InGaZnO<sub>4</sub> in the amorphous phase, O atom (bonded to 1 In and 2 Ga; 3.62 Å from the defect) at interstitial H (charge +1; as a hydroxyl; nearest metals Ga at 2.4 Å, Zn at 2.6 Å, Ga at 2.6 Å, Ga at 3.1 Å and Zn at 3.1 Å); DFT-r2SCAN (remark: not checked against measurements; a learned potential made the glass; without the cell's charged background, about 0.2 eV higher per unit of positive charge; with the core hole its sign may differ); O 1s XPS binding energy shift (initial-state approximation) referenced to the mean of all O sites in the defect-free film 0.24 eV; change in the atom's initial-state O 1s binding energy on introducing the defect 0.14 eV